Calculated properties

rhombohedral zinc carbodiimide [R$\bar{3}$m] was studied in r²SCAN+D4, where its energy of formation equals -0.1 eV/atom. Within r²SCAN+rVV10, cubic Ba$_{3}$GeO [Pm$\bar{3}$m] is found to have an energy of formation of -1.5 eV/atom. LaBi2Te4I [R3m] was studied in optB86b-vdW, where its energy of formation equals -0.6 eV/atom. tetragonal Ca$_{2}$Pd$_{2}$Ge [P4/mbm] was studied in r2SCAN meta-GGA, where its energy of formation equals -0.6 eV/atom. Within r²SCAN+U+rVV10, CaTiCl6 [R-3] is found to have an energy of formation of -2.1 eV/atom. Within r2SCAN meta-GGA, cubic TiTa$_{3}$N$_{4}$ [Pm$\bar{3}$m] is found to have an energy of formation of -1.2 eV/atom. Within r2SCAN meta-GGA, orthorhombic iron diarsenide [Pnnm] is found to have an energy of formation of -0.1 eV/atom. Experimentally, FeAs2 (Pnnm) has a formation enthalpy of -44 kJ/mol (orthorhombic). monoclinic Ge$_{5}$Se$_{6}$ [C2/m] was studied in r2SCAN meta-GGA, where its energy of formation equals -0.1 eV/atom.